Simulation summary

We ran PBE+D3(BJ) on Sn substituting for As in RbSr3AsSe2 in P4/mmm (1 in 4) and found that its substitution energy is 1.58 eV. We ran PBE on a substitutional vanadium impurity at the Te site in rhombohedral Li2 O6 Te1 Zr1 in R3 (1 out of 4) (remark: doubtful) and found that its substitution energy is -2.28 eV. We ran rVV10 on a substitutional Nb impurity at the Zr site (Nb(Zr)) in trigonal ordered Zr₀.₅Ti₀.₅S₂ in P3̄m1 (1 out of 4) and found that its substitution energy is 1.64 eV. When a substitutional Cl impurity at the O site (Cl(O)) (site 2 of 3) in tetragonal ordered Mg₀.₇₅Cd₀.₂₅O in P4/mmm (1-in-16 doping, with -1% equibiaxial strain parallel to (001)) is calculated with PBEsol, the substitution energy is 4.95 eV.